Computed values

We ran DFT-PBEsol on trigonal K2Ag7Cd8 (P-3, #147) and found that its net moment is 0.00 μB per atom.

When monoclinic Ba3SiO (C2/c, #15) is calculated with r2SCAN+rVV10, the net moment is 0.00 μB per atom.

We ran hybrid DFT (HSE06) on tetragonal KGaPo2 (I4/mcm, #140) and found that its net moment is 0.00 μB per atom.

When L12 HfPt3 (Pm-3m) is calculated with DFT (r2SCAN), the net moment is 0.00 μB per atom.

We ran r2SCAN+rVV10 on monoclinic VPo2 (C2/m, #12) and found that its net moment is 0.00 μB per atom.

When LiMg3IrPtGa2 (P3m1) is calculated with r2SCAN+rVV10, the net moment is 0.00 μB per atom.

We ran hybrid DFT (HSE06) on orthorhombic Mg2InSbTe2 (Cmc2_1, #36) and found that its net moment is 0.00 μB per atom.

When hexagonal K3Na3Ge4O (P6_3mc, #186) is calculated with DFT (r2SCAN), the net moment is 0.00 μB per atom.

We ran DFT-PBEsol on monoclinic Na3Mg2NbO6 (C2/m, #12) and found that its net moment is 0.00 μB per atom.

We ran r2SCAN+rVV10 on orthorhombic RaBa(O2)2 (Pnma, #62) and found that its net moment is 0.00 μB per atom.

We ran DFT-PBEsol on monoclinic Lu2Hf3N6 (C2/m, #12) and found that its net moment is 0.00 μB per atom.

When trigonal calcium carbide (P-3m1, #164) is calculated with r2SCAN+rVV10, the net moment is 0.00 μB per atom.

When orthorhombic Ca3Ag3Zn8 (Immm, #71) is calculated with DFT (r2SCAN), the net moment is 0.00 μB per atom.

When orthorhombic Bi2HfS5 (Pnma, #62) is calculated with r2SCAN+rVV10, the net moment is 0.00 μB per atom.

We ran r2SCAN+rVV10 on orthorhombic BaRu2Si (Cmcm, #63) and found that its net moment is 0.00 μB per atom.

We ran DFT (r2SCAN) on rhombohedral Sc2CuAl3 (R-3m, #166) (remark: the magnetic order is undecided) and found that its net moment is 0.00 μB per atom.

When MoSi2-type OsAl2 is calculated with r2SCAN+rVV10, the net moment is 0.00 μB per atom.

We ran r2SCAN+rVV10 on rock-salt silver chloride (Fm-3m, #225) and found that its net moment is 0.00 μB per atom.

When orthorhombic Ag2SiTe3 (Imm2, #44) is calculated with r2SCAN+rVV10, the net moment is 0.00 μB per atom.

We ran DFT (r2SCAN) on PaGeTe (I4/mmm) (remark: the magnetic order is undecided) and found that its net moment is 0.00 μB per atom.

We ran DFT (r2SCAN) on SrLaAlO4 (Cmcm) and found that its net moment is 0.00 μB per atom.

We ran DFT (r2SCAN) on Tl10Sr9O14 (C2/m) and found that its net moment is 0.00 μB per atom.

We ran DFT (r2SCAN) on hexagonal LiReN2 (P6_3/mmc, #194) and found that its net moment is 0.00 μB per atom.

When cubic Na3CuMgMo3O12 (Ia-3, #206) is calculated with DFT (r2SCAN), the net moment is 0.00 μB per atom.